First-principles data

RPBE run on diffusion of the Si self-interstitial along the (101) twin boundary in MnP-type NiSi (remark: not checked against measurements; a path might leave an antisite behind; the defect's lowest form includes an antisite, and might come apart) finished: migration barrier along the easiest direction, referenced to bulk = -0.86 eV, migration barrier in the easiest direction minus the bulk's, plus the segregation energy = -3.50 eV
GGA-PBEsol run on diffusion of the Al interstitial or interstitialcy along the Σ7 (321)[-111] symmetric tilt grain boundary in diamond-cubic Si, Q = +1 (remark: not checked against measurements; no finite-size charge correction; not relaxed in its magnetic state) finished: migration barrier along the easiest direction, referenced to bulk = -0.71 eV